Simulation summary

Within PBE, NaFeAs (P4/nmm) (+1% uniaxial strain along [001]) (remark: doubtful) is found to have a mean transverse strain of -0.181 %.
Within PBEsol, monoclinic TiNbO4 (P21) (in the unit cell of YNbO4) is found to have a density of states within about 0.4 eV of the Fermi level of 0.506 states/eV per atom.